{"formula": "HfMg₃N₆TiZr", "sg": "C2", "xc": "DFT (r2SCAN)", "enthalpy of formation [eV per atom]": -1.59}
{"formula": "Sc2Ga3N5", "sg": "Imm2", "xc": "vdW-DF-cx", "remark": "doubtful: it includes the strain energy of another functional's geometry", "enthalpy of formation [eV per atom]": -1.23}
{"formula": "Hf3ZrC4", "sg": "P-6m2", "xc": "TM", "enthalpy of formation [eV per atom]": -0.88}
{"formula": "NiO₃Sr₂", "sg": "Immm", "xc": "hybrid DFT (HSE06)", "remark": "doubtful: it includes the strain energy of another functional's geometry", "enthalpy of formation [eV per atom]": -2.35}
{"formula": "InGa4P5", "sg": "I-4", "xc": "PBEsol+D3", "remark": "doubtful: it includes the strain energy of another functional's geometry", "enthalpy of formation [eV per atom]": -0.35}
{"formula": "AuGaMgSe₃", "sg": "Cm", "xc": "PET-MAD-S 1.6 (machine-learned potential)", "enthalpy of formation [eV per atom]": -0.72}
{"formula": "Ca3BAsO3", "sg": "P63/mmc", "xc": "SevenNet-l3i5 (machine-learned potential)", "enthalpy of formation [eV per atom]": -2.37}
{"formula": "CGePb₂", "sg": "P6₃mc", "xc": "hybrid DFT (HSE06)", "enthalpy of formation [eV per atom]": 1.09}
{"formula": "Br₃ClCs₂InK", "sg": "Pm", "xc": "DFT-PBEsol", "enthalpy of formation [eV per atom]": -1.60}
{"formula": "RbSbZn", "sg": "P-6m2", "xc": "PET-OMat-S (machine-learned potential)", "enthalpy of formation [eV per atom]": -0.37}
{"formula": "Al₄NP₃", "sg": "Cm", "xc": "SOGGA", "enthalpy of formation [eV per atom]": -0.56}
{"formula": "AsI₅Sr₄", "sg": "C2/m", "xc": "DFT (r2SCAN)", "enthalpy of formation [eV per atom]": -1.99}
{"formula": "Br₆CsIn₂Rb", "sg": "Cm", "xc": "PET-OMat-S+D3(BJ) (machine-learned potential)", "enthalpy of formation [eV per atom]": -1.45}
{"formula": "Cs2BaMgI2Br4", "sg": "I4/mmm", "xc": "hybrid DFT (HSE06)", "remark": "doubtful: it includes the strain energy of another functional's geometry", "enthalpy of formation [eV per atom]": -1.91}
{"formula": "TaMoW8", "sg": "P-1", "xc": "DFT-PBEsol", "enthalpy of formation [eV per atom]": -0.05}
{"formula": "AgF₂K", "sg": "R-3m", "xc": "DFT (LDA)", "remark": "doubtful: it includes the strain energy of another functional's geometry", "enthalpy of formation [eV per atom]": -1.87}
{"formula": "GeMg₂O₆Si", "sg": "C2/m", "xc": "hybrid DFT (HSE06)", "enthalpy of formation [eV per atom]": -2.36}
{"formula": "As₂Fe₃", "sg": "P-3m1", "xc": "SevenNet-0 (machine-learned potential)", "enthalpy of formation [eV per atom]": -0.05}
{"formula": "S₂Se₂Sn₃Te₂", "sg": "P3m1", "xc": "BEEF-vdW", "enthalpy of formation [eV per atom]": -0.23}
{"formula": "Co₂Mn₉Pt", "sg": "P-3m1", "xc": "PET-OMat-S (machine-learned potential)", "enthalpy of formation [eV per atom]": -0.11}
{"formula": "AuO₂Sr", "sg": "C2/m", "xc": "DFT (LDA)", "enthalpy of formation [eV per atom]": -1.81}
{"formula": "ordered SnS₁.₇₅Se₀.₂₅", "sg": "R3m", "xc": "DFT (r2SCAN)", "enthalpy of formation [eV per atom]": -0.50}
{"formula": "Pb₄S₂SeTe", "sg": "C2/m", "xc": "DFT (r2SCAN)", "enthalpy of formation [eV per atom]": -0.62}
{"formula": "AgBrF₃Na₃", "sg": "Pm-3m", "xc": "DFT-PBEsol", "enthalpy of formation [eV per atom]": -1.80}